Simulation summary

## (130) SrCo$_5$P$_3$ surface (space group #63)
r2SCAN results
surface formation energy: 1.62 J/m2